According to DD-RSH-CAM, a substitutional Au impurity at the Al site in cubic ordered AlSb₀.₇₅As₀.₂₅ (P4̄3m) (an ordered alloy) has a highest stable charge of 0.00 e and a lowest stable charge of -2 e.

At the r²SCAN on HSE06 geometries level, a substitutional C impurity at the O site in cassiterite (tin dioxide) (charge +3, spin 1/2, about C1 symmetry, nucleus: O with 3 Sn at 2.03 to 2.12 Å, 2.75 Å from the atom with the most spin) (remark: this charge is never the stable one; a lower, rearranged state exists; in a test radical the isotropic part was over 25% off the all-electron value) shows an isotropic ¹⁷O hyperfine coupling a of -27.3 MHz and an axial ¹⁷O hyperfine coupling b (A∥ = a + 2b) of -9.78 MHz.

According to LAK on r²SCAN geometries, bulk InP (F-43m) in which 3.12% of the indium sites are occupied by lead (impurity density 6.1×10²⁰ cm⁻³) (periodic array of neutral dopants, at the undoped r2SCAN+rVV10 lattice, no spin-orbit coupling) (remark: not checked against measurements; its carriers are neither clearly free nor bound) has a calculated mean energy of the majority-spin Pb s level in the gap (above the valence band edge) of 1.13 eV, a calculated bottom of the majority-spin Pb s level in the gap (above the valence band edge) of 0.92 eV, a calculated top of the majority-spin Pb s level in the gap (above the valence band edge) of 1.19 eV, a filling of the majority-spin Pb s level in the gap of 100 % and a share on Pb of the majority-spin Pb s level in the gap of 28 %.

According to LC-ωPBE-D3(BJ)/SMD//B3LYP-D4, wet-chemical oxidation of the Ge-Ge bond in the germanium model cluster GeH(GeH₃)₂-GeH₃ by aqueous H₂O₂ containing NH₃ (3 further explicit waters, etchant at 1 mol/L, its parts already together, one-step oxidation) (remark: this method missed its lab check; ωB97M-V's barriers for Ge and SiGe are far above those from measured etch rates) has a Gibbs energy barrier at 25 °C (largest rise from the reactants or any minimum reached first) of 170.1 kJ/mol and a log10 of the Eyring rate per bond in s⁻¹ (25 °C, 1 mol/L of preassociated etchant) of -17.0.

According to rev-vdW-DF2, an ordered monolayer of the phosphonic acid C6H2F5O3P (R-PO(OH)2 → RPO3H* + ½ H2, R = pentafluorophenyl) on clean aluminum (111) surface (2.9 molecules per nm², 1 per cell) (remark: this kind of calculation missed its lab check) has a monolayer thickness (from the uncoated surface's top atom to the molecules', not counting H) of 7.7 Å.

At the r²SCAN+rVV10 level, a ferroelectric Pca2_1 HfO₂(001) film sandwiched between B-terminated TiB₂(0001) electrodes under short-circuit conditions (8 cation planes thick, AlB2-type TiB2 strained to fit the film, abrupt single-domain model, polarization counted from cubic fluorite) (remark: this method missed its lab check; includes any change in the interface's bonding) shows a change in the electron barrier on polarization switching (pointing away from the electrode minus toward it) of -0.85 eV and an effective screening length of -0.057 Å.

According to one-shot HSE06 on r²SCAN+rVV10 orbitals and geometries, an unsupported 6-cation-layer ZrO₂ (001) slab cleaved from the tetragonal P42/nmc phase (indexed on a 3.6 × 3.6 × 5.2 Å cell, with 1 × (O replaced by NH) on each face per 26 Å² cell) (remark: not checked against measurements; the bare film is only metastable) has an energy change from the bare film (per O replaced by NH, taking up NH3 and giving off H2O, negative if favorable) of 1.045 eV.

According to optB88-vdW//rev-vdW-DF2, the reaction Cu(hfac)(cod)* → Cu(CF3C(O)CC(CF3)O)(cod)* + H* on Al-terminated θ-CuAl2(001) precovered with 3.8 CH3 per nm² (1.83 nm² cell, cod: 1,5-cyclooctadiene, hfac: hexafluoroacetylacetonate) (remark: the same calculation in rev-vdW-DF2 missed its lab check on clean surfaces' barriers; the surface itself rearranges; a bond is so stretched that an adsorbate may be little more than its pieces; an adsorbed state may be short-lived; it may split as it lands; the search may have missed a lower arrangement of the layer) has an activation barrier from the adsorbed reactant of 2.64 eV.

At the LAK on r²SCAN geometries level, an O atom (bonded to 3 In and 1 Ga; 3.25 Å from the defect) at an O vacancy (charge 0; the missing O was bonded to 2 In and 2 Ga; nearest metals In at 1.8 Å, Ga at 1.8 Å, In at 2.1 Å, Ga at 2.3 Å and Ga at 3.7 Å) in indium gallium oxide (amorphous, 2 In per 1 Ga) (remark: such values missed their lab check; a learned potential made the glass) shows a quadrupole coupling C_Q of ¹⁷O of 2.41 MHz.

According to rev-vdW-DF2, CH₃CH(CH₃)NCHCH on Al-terminated NiAl(100) has a net Bader charge on the adsorbate of -1.65 e, a work function change on adsorption (one adsorbate per 1.0 nm²) of -0.72 eV and a highest harmonic wavenumber of the adsorbate of 3012 cm-1.

According to optB88-vdW//rev-vdW-DF2, H₂O(ads) → OH(ads) + H(ads) on Ir(111) at a CO precoverage of 7.8 nm⁻² (1.03 nm² cell) (remark: the same calculation in rev-vdW-DF2 missed its lab check on clean surfaces' barriers; the layer rearranges into a higher form than its reference, and a lower one may exist; it binds differently on the clean surface) has an energy of the transition state less that on the clean surface, both relative to the gas of 0.32 eV.

According to r²SCAN ΔSCF on r²SCAN+rVV10 geometries, a C atom (bonded to H and 2 C, and to Pd of the surface) of intact adsorbed acetylacetone (enol) on bare Pd(111) surface (coverage 0.95 per nm²) (remark: its lab check passed, but had no case like this) has a core-level C 1s binding energy (from the Fermi level, calibrated to one measured line) of 284.13 eV.

At the rev-vdW-DF2 level, the dissociation of adsorbed RhCl(CO) into adsorbed Rh(CO) and Cl on Rh(100) (remark: this method missed its lab check) shows an activation barrier from the adsorbed reactant of 0.15 eV.

According to r²SCAN with HSE06 band edges, Ag on Hf's site in monoclinic HfO2 (P21/c) (remark: less sure for a partly filled d or f shell; a charge may not be stable; the host's gap may be too narrow) has a transition level above valence band (+1/0) of 1.09 eV, a transition level below conduction band (+1/0) of 4.59 eV, a transition level above valence band (0/-1) of 1.12 eV and a transition level below conduction band (0/-1) of 4.57 eV.

At the ωB97M-V//ωB97X-D3(BJ) level, the gas-phase dissociation RhCp(NCMe) → RhCp + MeCN (NCMe: acetonitrile) (remark: not checked against measurements) shows a bond dissociation energy at 0 K of 1.31 eV.

At the HSE06 level, a substitutional Hf impurity at the Si site neighboring a substitutional C impurity at the Si site in beta-silicon nitride (charge +1, spin 1/2, about C1 symmetry, nucleus: N with 2 Si at 1.70 to 1.71 Å and 1 Hf at 1.99 Å, 2.67 Å from the atom with the most spin) shows an isotropic ¹⁴N hyperfine coupling a of 10.4 MHz, an axial ¹⁴N hyperfine coupling b (A∥ = a + 2b) of 6.46 MHz, a net spin on the atom (in its Voronoi cell) of 0.115 electrons, a net s spin on the atom (in its PAW sphere) of 0.005 electrons and a net p spin on the atom (in its PAW sphere) of 0.083 electrons.